{"formula": "β-Si3N4(0001) with 6.0 OH and 6.0 NH per nm², carrying the product of O-H* + MoCl5 → O-MoCl4* + HCl", "case": "H2 adsorbed, lateral cell area: 1.50 nm²", "xc": "r2SCAN+rVV10", "remark": "the precursor's own reaction is doubtful; the slab has a lower form", "minimum interatomic distance between H of the adsorbed molecule and Cl of the substrate surface [angstrom]": 3.34, "net QTAIM (Bader) charge of the adsorbed species [e]": 0.00}